Calculated properties

cubic HfTi3C4 (Pm-3m) / PBEsol / frequency of the lowest Γ-point optical mode (negative values denote imaginary frequencies): 212.2 cm⁻¹ / electron-phonon coupling constant λ: 0.202 / conduction-electron mean free path at 300 K: 19.04 nm
orthorhombic Al5AsSb4 (Imm2), under an applied pressure of 2 GPa / r2SCAN / frequency of the lowest Γ-point optical mode (negative values denote imaginary frequencies): 57.80 cm⁻¹ / average lattice thermal conductivity at 300 K: 35.95 W m-1 K-1 / κl,avg (300 K, no isotope scattering): 36.67 W m-1 K-1
tetragonal YRu2Sb2 (I4/mmm) / r2SCAN / frequency of the lowest Γ-point optical mode (negative values denote imaginary frequencies): 76.53 cm⁻¹
monoclinic Ga2Al4PNAs4 (Cm), under +4.5% shear between [001] and [010] / HSE06 / frequency of the lowest Γ-point optical mode (negative values denote imaginary frequencies): 80.97 cm⁻¹
tetragonal VGeSb (I4mm) / HSEsol / frequency of the lowest Γ-point optical mode (negative values denote imaginary frequencies): 160.5 cm⁻¹
monoclinic CdBiS2I (C2/m) / r2SCAN / frequency of the lowest Γ-point optical mode (negative values denote imaginary frequencies): 25.35 cm⁻¹
monoclinic ScInN2 (Cm) / HSE06 / frequency of the lowest Γ-point optical mode (negative values denote imaginary frequencies): 104.3 cm⁻¹
In3AlP3As (R3m) / PBEsol / frequency of the lowest Γ-point optical mode (negative values denote imaginary frequencies): 38.48 cm⁻¹
chalcopyrite AgGaS2 (I-42d) / PBEsol / frequency of the lowest Γ-point optical mode (negative values denote imaginary frequencies): 33.31 cm⁻¹
tetragonal TiCo2Al2 (I4/mmm), under an applied pressure of 4 GPa / PBEsol / frequency of the lowest Γ-point optical mode (negative values denote imaginary frequencies): 169.0 cm⁻¹
rhombohedral Ti2GeC (R3m) / PBEsol / frequency of the lowest Γ-point optical mode (negative values denote imaginary frequencies): 121.6 cm⁻¹
tetragonal BaSr2Zn (P4/mmm) / MACE-MPA-0 (machine-learned potential) / frequency of the lowest Γ-point optical mode (negative values denote imaginary frequencies): 42.11 cm⁻¹